Task: estimate the TM result for the Al2 Au1 Ca1(001) surface (space group Cmcm, No. 63) (7.0 Å thick film).
Answer: work function 3.99 eV